When Li replacing Ag (next to 10 Ag and 2 Al) in Ag2 Al1 (P2/m) (1 in 16) is calculated with PBEsol, the substitution energy is -0.59 eV.